Within r²SCAN+U, LiSr7W16O48 (P1) is found to have a volume of 14.3 Å3/atom.
BaTa2O6 (P-31m) was studied in r²SCAN+rVV10, where its formation energy equals -3.30 eV per atom.
The (110) surface of Mg2Pt5Ge (Cmmm) was studied in r²SCAN, where its work function equals 4.76 eV.
Within DD-RSH-CAM with spin-orbit coupling, SnZrO<sub>4</sub> (P2/c) is found to have an offset of the lowest direct gap above the band gap calculated with DD-RSH-CAM of 0.06 eV.
Nb<sub>2</sub>ZrZnO<sub>8</sub> (P2) was studied in r²SCAN, where its bulk modulus K equals 161 GPa.
IrLaO<sub>3</sub> (Pnma) was studied in HSE06, where its theoretical direct gap E<sub>g</sub>^dir equals 2.30 eV.
Within r²SCAN, the (21-31) surface of Mg2PtCu3 (R-3m) is found to have a work function of 3.87 eV.
Within HSEsol, Zn<sub>12</sub>Mg<sub>3</sub>CaTe<sub>16</sub> (I-4m2) is found to have a volume of 29.7 Å3/atom.
The (0001) surface of Zn<sub>2</sub>Ca (P6<sub>3</sub>/mmc) (slab: large) was studied in RPBE (remark: relaxed again to a volume 9% larger than its try's), where its E<sub>ad</sub> of Cl using RPBE equals -2.59 eV.
Within r²SCAN, OsYNaH<sub>6</sub> (F-43m) is found to have a magnetic moment of 0.00 μB/atom.
Within G0W0 from r²SCAN, Mg<sub>4</sub>TeSe<sub>2</sub>S (P-4m2) (atoms: as cut) is found to have a bandgap calculated with G0W0 of 3.73 eV.
chalcopyrite CuBSe2 (I-42d) was studied in r²SCAN, where its shear modulus equals 55 GPa and its Young modulus equals 138 GPa.
Tl<sub>2</sub>CN<sub>2</sub> (thallium carbodiimide) (P-1) was studied in r²SCAN+rVV10, where its crystallographic density D<sub>x</sub> equals 7.56 g/cm^3, its E<sub>hull</sub> (compound itself excluded from the hull) equals 80 meV per atom and its E<sub>coh</sub> per atom equals 4.33 eV per atom.
Ba7SrTi8O24 (I4mm) was studied in r²SCAN+rVV10, where its formation energy equals -3.49 eV per atom.
Within a hydrogen-like model (on r²SCAN's band mass), the copper interstitial (Cu<sub>i</sub>) in 8H-silicon carbide (remark: a hydrogen-like estimate) is found to have a donor ionization energy of 0.05 eV and an ionisation energy of the defect's deepest level with respect to the closer band edge of 0.05 eV.
The (10-10) surface of Al<sub>5</sub>ZnCu<sub>4</sub> (P-3m1) was studied in r²SCAN, where its work function equals 4.59 eV.
RuSn<sub>7</sub>Zn<sub>8</sub>Cu<sub>16</sub>Se<sub>24</sub>S<sub>8</sub> (P1) was studied in r²SCAN, where its formation energy equals -0.48 eV per atom.
Within PBEsol, AlCo<sub>2</sub>Y<sub>2</sub> (Immm) is found to have a crystallographic density D<sub>x</sub> of 6.02 g/cm^3, an E<sub>hull</sub> (compound itself excluded from the hull) of -11 meV per atom and a density of states at the Fermi energy of 0.83 per eV per atom.
Within r²SCAN+D4, the (0001) surface of Ge<sub>8</sub>Te<sub>7</sub>Se (R3m) (remark: may be polar) is found to have a surface energy σ of 0.35 J/m^2.
The (114) surface of CdSiSb2 (I-42d) was studied in r²SCAN+rVV10, where its surface energy σ equals 0.69 J/m^2.
Cu on Mg's site in MgBeSe2 (I-42d) was studied in the study of a defect (r²SCAN, against HSE06's band edges), where its defect formation enthalpy at mid-gap E<sub>F</sub> under the growth conditions most favourable to the defect equals 0.03 eV.
Within RPBE, the (112) surface of Pd<sub>5</sub>Nd<sub>2</sub>Ge<sub>2</sub> (P4/mmm) (slab: large) is found to have an E<sub>ad</sub> of H using RPBE of -0.572 eV.
Within G0W0 from r²SCAN (with r²SCAN's spin-orbit coupling added), ZnS (P6222) is found to have a theoretical lowest direct G₀W₀ quasiparticle gap including SOC of 3.18 eV and a theoretical energy of the minimum direct gap above E<sub>g</sub> in G₀W₀ with SO coupling of 0.25 eV.
Within HSE06, KAg2TaSe4 (Ama2) is found to have a theoretical direct gap E<sub>g</sub>^dir of 2.44 eV.